Computed values

ordered W$_{0.5}$Mo$_{0.5}$Te$_2$, two-dimensional (2D) nanosheet
functional: PBE
a: 3.556 Å
length of lattice vector b: 6.160 Å
average nearest-neighbour interatomic distance: 2.737 Å
thickness d from the bottommost to the topmost atom: 3.624 Å

potassium nickel oxide (K$_2$NiO$_2$) [I4/mmm, #139]
functional: PET-OMat-S (machine-learned potential)
remark: without LO-TO splitting
top zone-centre optical mode: 768 1/cm